r²SCAN+rVV10 predicts that trigonal InSb4S7 in P-3m1 has a DOS near EF (about ±0.4 eV) of 0.243 states/eV per atom.

DFT-LDA gives trigonal Sn9Si7 in P3m1 (P = 6 GPa) a DOS near EF (about ±0.4 eV) of 0.171 states/eV per atom.

DFT-LDA gives hexagonal Fe3W2As in P63/mmc a DOS near EF (about ±0.4 eV) of 1.260 states/eV per atom, a degree of spin polarisation around EF of -30.93 % and a maximum local spin moment of 0.939 Bohr magnetons.

HSE06 hybrid DFT predicts that Sc2ZrNiCu2Ga3 in Cm has a DOS near EF (about ±0.4 eV) of 0.347 states/eV per atom.

r2SCAN meta-GGA gives rhombohedral VGaMn3Se8 in R3m ((0001)-plane biaxial strain: +1%) (remark: doubtful) a DOS near EF (about ±0.4 eV) of 0.310 states/eV per atom, a degree of spin polarisation around EF of 32.48 % and a maximum local spin moment of 3.042 Bohr magnetons.

HSE06 hybrid DFT predicts that orthorhombic In2PdNi in Pmmm (Pmmm site ordering) has a DOS near EF (about ±0.4 eV) of 0.298 states/eV per atom.

r²SCAN+rVV10+SOC gives tetragonal Ag6AuZnSc4 in I4mm a DOS near EF (about ±0.4 eV) of 0.304 states/eV per atom.

r2SCAN meta-GGA gives orthorhombic IrFeMg in Imma (udud magnetic order) a DOS near EF (about ±0.4 eV) of 0.767 states/eV per atom and a maximum local spin moment of 2.921 Bohr magnetons.

TASK gives trigonal Pt2Zr2Se5Te3 in P3m1 ((0001)-plane biaxial strain: -2.4%) a DOS near EF (about ±0.4 eV) of 0.209 states/eV per atom.

DFT (PBEsol) gives monoclinic Nb3TaC4 in P21/m (P = 3 GPa) a DOS near EF (about ±0.4 eV) of 0.347 states/eV per atom.

rVV10 predicts that trigonal Zr5Se6Te4 in P-3m1 ((0001)-plane biaxial strain: +0.5%) has a DOS near EF (about ±0.4 eV) of 0.300 states/eV per atom, a strain energy of 0.476 meV per atom and a mean in-plane stress (negative in compression) of 0.471 GPa.

DFT (PBEsol) predicts that triclinic Ni2CoIr3La18 in P-1 has a DOS near EF (about ±0.4 eV) of 1.253 states/eV per atom.